Computed values

## MoSi2 (No. 139), cleavage fracture on (101) planes, C11b structure, cleaved between layers 0.98 Å apart, both surfaces Si-terminated
r²SCAN results
unrelaxed separation energy at an opening displacement of 1.05 Å: 3.282 J/m^2
unrelaxed separation energy at an opening displacement of 1.4 Å: 4.042 J/m^2
unrelaxed separation energy at an opening displacement of 1.9 Å: 4.527 J/m^2
unrelaxed separation energy at an opening displacement of 2.6 Å: 4.801 J/m^2
unrelaxed separation energy at an opening displacement of 3.6 Å: 4.942 J/m^2
ideal work of separation (rigid, fully separated): 5.002 J/m^2

## Al (No. 225), brittle cleavage along a (111) sheet of Ga solutes occupying Al lattice sites, Γ_Ga = 3.63 nm⁻² (1 per 4 primitive 2D cells), cell charge q = 0, cleaved between atomic planes spaced by 2.30 Å
r²SCAN results
unrelaxed separation energy at an opening displacement of 0.25 Å: 0.158 J/m^2
unrelaxed separation energy at an opening displacement of 0.45 Å: 0.391 J/m^2
unrelaxed separation energy at an opening displacement of 0.65 Å: 0.633 J/m^2
unrelaxed separation energy at an opening displacement of 0.9 Å: 0.895 J/m^2
unrelaxed separation energy at an opening displacement of 1.4 Å: 1.262 J/m^2
unrelaxed separation energy at an opening displacement of 2.2 Å: 1.550 J/m^2

## Rh (Fm-3m), cleavage through a sheet of Li on Rh sites in the (111) plane, 4.0 Li per nm² or 1 per 4 primitive cells of the plane, neutral cell, cut between atomic planes 2.19 Å apart
r²SCAN results
unrelaxed separation energy at an opening displacement of 2.2 Å: 4.065 J/m^2
ideal work of separation (rigid, fully separated): 4.410 J/m^2

## Co (P63/mmc), cleavage through a sheet of Ni on Co sites in the (0001) plane, 4.78 Ni per nm² or 1 per 4 primitive cells of the plane, neutral cell, cut between atomic planes 1.98 Å apart
PBEsol results
unrelaxed separation energy at an opening displacement of 2.2 Å: 4.732 J/m^2
ideal work of separation (rigid, fully separated): 5.085 J/m^2